First-principles data

DD-PBE0 on HSE06 geometries predicts that interstitial phosphorus in zinc-blende InP in No. 216 (charge +2, spin 1/2, about C3v symmetry, nucleus: P with 4 In at 2.56 to 2.57 Å, 3.19 Å from the atom with the most spin) (remark: this charge is never the stable one; the isotropic part lacks core polarization) has a ³¹P isotropic hyperfine interaction a_iso of 76.1 MHz and a dipolar ³¹P hyperfine coupling T (A∥ = A_iso + 2T) of 3.43 MHz.
r2SCAN on HSE06 geometries predicts that oxygen substituting for phosphorus in zinc-blende GaP (charge 0, spin 1/2, about C3v symmetry, nucleus: P with 4 Ga at 2.35 to 2.36 Å, 2.36 Å from the atom with the most spin, mean of 3 alike) (remark: the isotropic part lacks core polarization) has a ³¹P isotropic hyperfine interaction a_iso of 85.6 MHz and a dipolar ³¹P hyperfine coupling T (A∥ = A_iso + 2T) of 13.2 MHz.
DD-PBE0 on HSE06 geometries predicts that P on Si's site next to a vacancy of O in alpha-quartz SiO2 in P3221 (charge 0, spin 1/2, about C1 symmetry, nucleus: P with 3 O at 1.60 to 1.64 Å, part of the defect, 2.62 Å from the atom with the most spin) (remark: the isotropic part lacks core polarization) has a ³¹P isotropic hyperfine interaction a_iso of 1739 MHz and a dipolar ³¹P hyperfine coupling T (A∥ = A_iso + 2T) of 91.6 MHz.
HSE06 predicts that the phosphorus–phosphorus complex (P_Si–P_Si) in beta-Si₃N₄ in No. 176 (charge +1, spin 1/2, about C1 symmetry, nucleus: P with 4 N at 1.58 to 1.67 Å, part of the defect, 3.11 Å from the atom with the most spin) (remark: this charge is never the stable one; the isotropic part lacks core polarization) has a ³¹P isotropic hyperfine interaction a_iso of 115 MHz and a dipolar ³¹P hyperfine coupling T (A∥ = A_iso + 2T) of 16.1 MHz.